{"compound": "CoPdNi", "space_group": "P3m1", "method": "revPBE", "magnetic moment per atom [μB/atom]": 0.93}
{"compound": "beta-MnO2", "space_group": "P42/mnm", "system": "(001) surface, 7.1 Å film", "method": "PW91", "remark": "not the ground state", "magnetic moment per atom [μB/atom]": 0.85}